{"formula": "Si", "case": "Te–B defect pair (Te_Si–B_Si), charge +1, C3v symmetry, local vibrational mode: the only one, 2-fold degenerate", "xc": "RPBE at r2SCAN's lattice", "harmonic wavenumber (64-site cell, one k-point) [cm-1]": 647}
{"formula": "m-HfO2", "case": "B in an interstitial position, charge +1, C1 symmetry, local vibrational mode: the 2nd highest of 2, an asymmetric O-B-O stretch", "xc": "RPBE at r2SCAN's lattice", "remark": "its lab check passed, but had no case like this", "harmonic wavenumber [cm-1]": 989}
{"formula": "amorphous SiO2 with 4.1 OH/nm²", "case": "band of the C-C stretch of CH bonded to two C (mixed with the bend of CH bonded to two C; skeletal bend at Si bonded to C and three O; the 3rd highest in wavenumber of 4 such; one mode per cell) at the reacting site after the step O-H* + SiPh(OMe)3 → O-SiPh(OMe)2* + MeOH, 1.5 nm² supercell", "xc": "PBEsol", "remark": "such values missed their lab check in r2SCAN+rVV10; one small patch, and a learned potential made the glass; the product may have lower forms", "harmonic wavenumber [cm-1]": 1284}
{"formula": "Si0.5Ge0.5(100)-(2×1), with one H on each dimer atom", "case": "band of the rock of CH3 bonded to N (mixed with the antisymmetric deformation of CH3 bonded to N; the highest in wavenumber of 3 such; 3 modes per cell) at the reacting site after the step Si-H* + Hf(NMe2)4 → Si-Hf(NMe2)3* + HNMe2, 1.2 nm² cell", "xc": "PBEsol", "remark": "one random arrangement of the alloy; the product may have lower forms", "harmonic wavenumber (intensity-weighted mean) [cm-1]": 1243}
{"formula": "β-Si3N4(0001) covered with NH2 (6.0 nm⁻²) and NH (6.0 nm⁻²)", "case": "band of the twist of NH2 bonded to two Si (mixed with the Mo-N stretch of N bonded to Mo and Si; the higher in wavenumber of 2 such; one mode per cell) at the reacting site after the step N-MoF5* + N2H4 → N-MoF4(NHNH2)* + HF (earlier: MoF6 binds at N-H and loses F as HF; one surface proton had also moved), 1.5 nm² supercell", "xc": "PBEsol", "remark": "such values missed their lab check in r2SCAN+rVV10; the product may have lower forms", "harmonic wavenumber [cm-1]": 1113}
{"formula": "α-Al2O3", "sg": "R-3c", "case": "Ge–C defect pair (Ge_Al–C_Al), charge +2, C3 symmetry, local vibrational mode: the 2nd highest of 2, mostly of atoms other than the defect's C", "xc": "r2SCAN", "remark": "its lab check passed, but had no case like this", "harmonic wavenumber [cm-1]": 1044}
{"formula": "4H-SiC", "case": "O–P defect pair (O_i–P_Si), 4H polytype, charge +1, C1 symmetry, local vibrational mode: the highest of 3 found about its light atoms, an asymmetric C-O-Si stretch", "xc": "r2SCAN", "remark": "the defect has a further local mode, which wasn't calculated", "harmonic wavenumber [cm-1]": 1276, "harmonic wavenumber (¹⁸O in place of ¹⁶O at the defect's O) [cm-1]": 1234, "harmonic wavenumber (¹³C in place of ¹²C at a C 1.40 Å from the defect's O) [cm-1]": 1260}
{"formula": "monoclinic HfZrO4", "sg": "Pc", "case": "H–vacancy defect pair (H_i–V_O), polar orthorhombic phase, Hf and Zr in alternate (001) planes, charge -3, at a 3-fold site of O, C1 symmetry, local vibrational mode: the highest of 3", "xc": "PBEsol at r2SCAN's lattice", "harmonic wavenumber (96-site cell, one k-point) [cm-1]": 1539}
{"formula": "hydroxylated wurtzite ZnO(10-10) surface with 3.0 terminal OH, 3.0 bridging OH and 3.0 adsorbed H2O per nm²", "case": "band of the symmetric O-H stretch of hydrogen-bonded OH2 bonded to Zn (4 modes per cell), 1.3 nm² supercell", "xc": "r2SCAN+rVV10", "remark": "such values missed their lab check in r2SCAN+rVV10", "harmonic wavenumber (intensity-weighted mean) [cm-1]": 3031, "harmonic wavenumber with D in place of H [cm-1]": 2201}
{"formula": "bixbyite In2O3", "sg": "Ia-3", "case": "H–C defect pair (H_i–C_O), charge -1, C1 symmetry, local vibrational mode: the 3rd highest of 4, an asymmetric In-C-In stretch", "xc": "r2SCAN", "remark": "its lab check passed, but had no case like this", "harmonic wavenumber [cm-1]": 694, "harmonic wavenumber (¹³C in place of ¹²C at the defect's C) [cm-1]": 674}
{"formula": "monoclinic ZrO2", "case": "H–Al defect pair (H_i–Al_Zr), charge 0, C1 symmetry, local vibrational mode: the 2nd highest of 2, a bend or wag of H across its bond to O", "xc": "PBEsol at r2SCAN's lattice", "harmonic wavenumber (72-site cell, one k-point) [cm-1]": 918}
{"formula": "GaP", "case": "P interstitial, charge +1, Cs symmetry, local vibrational mode: the 4th highest of 6 found about its light atoms, mainly a stretch of Ga-P", "xc": "r2SCAN", "remark": "further local modes may be missing; may lie within the host's longitudinal optical band", "harmonic wavenumber [cm-1]": 418}
{"formula": "molybdenite (MoS2)", "sg": "P63/mmc", "case": "H–C defect pair (H_i–C_S), 2H polytype, at the measured lattice, charge -1, C3v symmetry, local vibrational mode: the 3rd highest of 5", "xc": "r2SCAN", "harmonic wavenumber [cm-1]": 627, "harmonic wavenumber (D in place of the defect's H) [cm-1]": 605, "harmonic wavenumber (¹³C in place of ¹²C at the defect's C) [cm-1]": 607}
{"formula": "gaseous NbOCl", "case": "name: chlorooxoniobium", "xc": "ωB97X-D3(BJ)", "harmonic wavenumber (mode 1 of 3 in ascending order) [cm-1]": 153, "harmonic wavenumber (mode 2 of 3 in ascending order) [cm-1]": 397, "harmonic wavenumber (mode 3 of 3 in ascending order) [cm-1]": 1054}
{"formula": "wurtzite GaN", "sg": "P63mc", "case": "Ca on Ga's site next to interstitial H, charge 0, Cs symmetry, local vibrational mode: the highest of 4, mainly a stretch of N-H", "xc": "PBEsol at r2SCAN's lattice", "harmonic wavenumber [cm-1]": 3253}
{"formula": "adsorbate-free Ru(0001)", "case": "band of the symmetric Ru-N stretch of NH2 bonded to two Ru (mixed with the skeletal bend at Ru bonded to N and 9 Ru; one mode per cell) at the reacting site after the step NH3 → NH2* + H* (NH3 dissociates at a bond to H), 1.0 nm² supercell", "xc": "PBEsol", "remark": "such values missed their lab check in r2SCAN+rVV10; the product may have lower forms", "harmonic wavenumber [cm-1]": 525}